Calculated properties

Calculations on LaRu₂B₂ (space group Fddd, #70) with GGA-PBE yield a density of 7.91 g/cm³, an energy above competing phases of -67 meV/atom, a cohesive energy of 6.56 eV/atom and a states at Fermi level of 0.42 per eV per atom. With r²SCAN, we obtain for InHf₃S₆ (space group P3̄1m, #162) a density of 5.27 g/cm³, a cohesive energy of 5.51 eV/atom and a states at Fermi level of 0.306 per eV per atom. With r²SCAN, we obtain for WReSi3 (space group P4/nmm) a density of 11.23 g/cm³, a cohesive energy of 6.10 eV/atom and a states at Fermi level of 0.413 per eV per atom. Calculations on Eu2H2S (space group P-3m1) with r²SCAN yield a density of 5.93 g/cm³, an energy above competing phases of 20 meV/atom, a cohesive energy of 3.77 eV/atom and a states at Fermi level of 0.54 per eV per atom. Calculations on CaRhGe (space group Pnma) with r²SCAN yield a density of 6.32 g/cm³, an energy above competing phases of 27 meV/atom, a cohesive energy of 4.60 eV/atom and a states at Fermi level of 0.46 per eV per atom. With r2SCAN+rVV10, we obtain for YOs2Si2 (space group I4/mmm) a density of 10.54 g/cm³, an energy above competing phases of -94 meV/atom, a cohesive energy of 7.01 eV/atom and a states at Fermi level of 0.51 per eV per atom. Calculations on ZnSiCl (space group P3̄m1, #164) with r2SCAN+rVV10 yield a density of 3.24 g/cm³, an energy above competing phases of 93 meV/atom and a cohesive energy of 3.22 eV/atom. With r2SCAN+rVV10, we obtain for lead chloride iodide (space group P3̄m1, #164) a density of 5.67 g/cm³, an energy above competing phases of 57 meV/atom and a cohesive energy of 3.00 eV/atom. Calculations on K₂BeO₂ (space group P2₁/c, #14) with r2SCAN+rVV10 yield a density of 2.55 g/cm³, an energy above competing phases of 22 meV/atom and a cohesive energy of 4.31 eV/atom. With r²SCAN, we obtain for Sc₃AgO (space group Pm3̄m, #221) a density of 5.08 g/cm³, an energy above competing phases of 38 meV/atom, a cohesive energy of 5.00 eV/atom and a states at Fermi level of 0.75 per eV per atom. Calculations on ScInSb₂O₈ (space group C2/c, #15) with r²SCAN yield a density of 6.19 g/cm³ and a cohesive energy of 4.99 eV/atom. Calculations on UPt₂ (space group Cmcm, #63) with r²SCAN yield a density of 17.68 g/cm³, an energy above competing phases of 47 meV/atom, a cohesive energy of 6.52 eV/atom and a states at Fermi level of 0.68 per eV per atom.